First-principles data

According to DD-r2SCAN, the point defect Ag_{i} in alpha-Al2O3 (space group R-3c, no. 167) (M_tot = 2 μ_B at q = +3, M_tot = 1 μ_B at q = +2) (remark: the same atoms are lower as another defect; such barriers missed their lab check, and real ones can be far lower) has a classical capture barrier from the configuration-coordinate curves (hole capture at charge +2) of 0.13 eV and a Marcus capture barrier (hole capture at charge +2) of 0.09 eV.
According to r2SCAN+rVV10, substitutional P at the S site in a freestanding 2H-MoS2 monolayer under a tensile biaxial strain of 4% (remark: such values missed their lab check) has a transition level above valence band (0/-1) of 0.46 eV, a transition level below conduction band (0/-1) of 0.42 eV and a transition level relative to the vacuum level (0/-1) of -5.44 eV.
According to r2SCAN+rVV10, Si/graphene (one Si atom, pristine free-standing sheet) (where the atom lands) has a distance from the sheet's mid-plane of 2.23 Å, a Bader charge of Si of 0.34 e, a magnetic moment in the PAW sphere of Si of 0.44 μB, a shortest distance from the guest Si to the sheet's C of 2.25 Å, a largest displacement of an atom of the sheet of 0.21 Å and a net spin moment of 2 μB.
According to PBEsol on HSE06 geometries, the point defect Se_{O} in monoclinic Ga2O3 (charge +3, spin 1/2, on the O site with 3 Ga at a mean 1.91 Å, about C1 symmetry, nucleus: Ga with 4 O at 1.81 to 1.89 Å, 3.1 Å from the atom with the most spin) (remark: this charge is never the stable one; the isotropic part lacks core polarization) has an isotropic ⁶⁹Ga hyperfine coupling a of -21.3 MHz and an axial ⁶⁹Ga hyperfine coupling b (A∥ = a + 2b) of 0.15 MHz.